Computed values

crystal	symmetry	method	remark	ΔEf [eV atom⁻¹]
LaSi2Zn2	P4/mmm, No. 123	WC	-	-0.41
Ga4HgP4Se	R3m, No. 160	PBEsol	-	-0.35
InSe2Y	R-3m, No. 166	LDA	doubtful: it includes the strain energy of another functional's geometry	-1.30
Ag2AuPt	R3m, No. 160	HSE06	-	-0.04
GaAlSe3	R3c	LDA	-	-0.62
YbCu2Si2	I4/mmm	r2SCAN+rVV10	doubtful: it includes the strain energy of another functional's geometry	-0.56
Cu2ZnPbSe4	I-42m	LDA	doubtful: it includes the strain energy of another functional's geometry	-0.28
CuSbTe	Pnma	PBEsol	-	0.00